Computed values

WZ GaAs (+5.4% shear deformation between [0001] and [1-100]) was studied in DFT (PBEsol), where its energy at which optical absorption first reaches 10 per micrometre equals 1.928 eV, its reflectivity R(λ = 589 nm) equals 40.47 %, its index of refraction at 589 nm equals 4.374, its imaginary part of the refractive index at 589 nm equals 0.715, its index of refraction at 193 nm equals 1.004 and its imaginary part of the refractive index at 193 nm equals 2.539. As measured, unstrained GaAs (F-43m) has a refractive index of 3.5.

Within HSEsol, Al5 Mn2 Mo1 [I4/mmm] (uniaxial strain ε = -3% along [100]) is found to have a magnetic moment of 0.83 μB/atom.

Ag2CdSiSe2Te2 [C2] was studied in hybrid DFT (HSE06), where its atomic volume equals 28.6 Å^3/atom.

Within DFT (r2SCAN), Al2 Lu1 Pt2 [P4/nmm] (uniaxial strain ε = +1% along [110]) is found to have an electronic DOS in a window of about ±0.2 eV centered on the Fermi energy of 0.445 states/eV per atom, an energy difference ΔE with respect to the unstrained lattice of 0.743 meV per atom and an applied uniaxial stress (σ > 0 for tension) of 1.428 GPa.

Co8 In3 Mn4 Zn1 [Pm-3m] (+1% (110) biaxial strain) was studied in HISS, where its calculated band gap E_g equals 0.00 eV.

Within evGW@r²SCAN, BaAgAuSiTe3Se [P1] is found to have a calculated smallest direct gap of 1.270 eV.

Within WC, Hf1 Pd1 S6 Zr1 [P1] is found to have a calculated smallest direct gap of 0.784 eV.

Ag1 Ru5 Ta4 [C2/m] was studied in DFT (PBEsol) (remark: without LO-TO splitting), where its top zone-centre optical mode equals 238 cm-1.